First-principles data

Compound & Space group & Case & Theory & Remark & Highest-frequency Γ mode without LO–TO splitting [cm^-1] & experiment \\
\hline
hafnium titanium selenide Hf$_2$TiSe$_6$ & #148 & - & r2SCAN+D3(BJ) & without LO-TO splitting & 252 & - \\
InGa3NAs3 & Pm & - & MACE-MPA-0 (machine-learned potential) & without LO-TO splitting & 451 & - \\
ordered In$_{0.5}$Al$_{0.5}$Se & #12 & - & hybrid DFT (HSE06) & without LO-TO splitting & 446 & - \\
Hg$_3$MgS$_2$Te$_2$ & #160 & - & PET-OMAD-S (machine-learned potential) & without LO-TO splitting & 335 & - \\
barium strontium magnesium phosphide BaSrMgP$_2$ & #36 & - & PBE0 & without LO-TO splitting & 309 & - \\
cesium potassium selenide CsKSe & #129 & - & PET-OMAD-S+D3(BJ) (machine-learned potential) & without LO-TO splitting & 161 & - \\
CuInBi intermetallic & #186 & - & PET-OMAD-S (machine-learned potential) & without LO-TO splitting & 149 & - \\
3R-GaSe & - & - & rev-vdW-DF2 & without LO-TO splitting & 297 & highest zone-centre phonon = 307.4 cm⁻¹ (γ, single crystal, 298 K, A1 mode, Raman scattering) \\
Hf3SiO8 & P-43m & - & DFT-PBEsol & without LO-TO splitting & 814 & - \\
CV$_2$ & #164 & under uniaxial strain of +1% in the [0001] direction & HSE12 & without LO-TO splitting & 705 & - \\
platinum germanide PtGe$_2$ & #225 & - & HSE12s & without LO-TO splitting & 178 & - \\
potassium copper selenide KCu$_3$Se$_2$ & #164 & - & DFT-PBEsol & without LO-TO splitting & 342 & - \\
In$_5$NP$_2$As$_2$ & #160 & -1.6% (0001) biaxial strain & DFT (r2SCAN) & without LO-TO splitting & 511 & - \\
Ti$_4$RhPd intermetallic & #123 & under biaxial strain of -3% in the (001) plane, other dimensions fixed & DFT-PBEsol & without LO-TO splitting & 356 & - \\
indium aluminum gallium arsenide In$_2$AlGa$_3$As$_6$ & #1 & fixed In$_2$AlGa$_3$P$_6$ cell & DFT (r2SCAN) & without LO-TO splitting & 413 & - \\
NbPSe & #71 & - & SevenNet-0 (machine-learned potential) & without LO-TO splitting & 384 & - \\
ordered AlP$_{0.8}$As$_{0.2}$ & #82 & - & DFT-PBEsol & without LO-TO splitting & 431 & - \\
InGa3P3Sb & R3m & +1% biaxial strain in the (0001) plane & DFT-PBEsol & without LO-TO splitting & 355 & - \\
HgCd$_3$S$_2$Te$_2$ & #156 & P = 6 GPa & hybrid DFT (HSE06) & without LO-TO splitting & 311 & - \\
ordered AlAs$_{0.5}$Sb$_{0.5}$ & #156 & -2.4% (10$\bar{1}$0) biaxial strain & DFT-PBEsol & without LO-TO splitting & 371 & - \\
barium chromium oxide Ba$_2$CrO$_4$ & #139 & fixed Ba$_2$MoO$_4$ cell & DFT-PBEsol & without LO-TO splitting & 467 & - \\
potassium thallium indium chloride K$_2$TlInCl$_8$ & #82 & P = 1 GPa & DFT-PBEsol & without LO-TO splitting & 314 & - \\
copper titanium arsenide Cu$_2$TiAs$_2$ & #164 & fixed Cu$_2$HfAs$_2$ cell & DFT (r2SCAN) & without LO-TO splitting & 202 & - \\
AgCu$_5$ intermetallic & #123 & under uniaxial strain of -0.75% in the [110] direction & hybrid DFT (HSE06) & doubtful: the k-mesh, or the interpolation on it, may be too coarse; without LO-TO splitting & 224 & - \\